DFT results

Sc2Pd3Sn2 (R3m), (11-20) surface, 6.8 Å film / HSE06 / density of states N(E) averaged over approximately EF ± 0.2 eV: 0.390 states/eV per atom
ZnHgC4N4S4 (P1), tellurium atom occupying a sulfur lattice site, 1/8 substitution / r2SCAN / b lattice parameter: 8.279 angstrom / mean distance between the dopant and the closest atom: 2.030 angstrom / volume change per atom: 5.583 %
MnFeNi2 (R3m), (11-20) surface, 4.9 Å film / HSE06 (remark: doubtful: the result may owe much to the strain of another method's geometry) / magnetic moment per atom: 2.18 μ_B/atom
Cd6S5Te (C2) / HSE06@PBE / calculated bandgap energy: 1.65 eV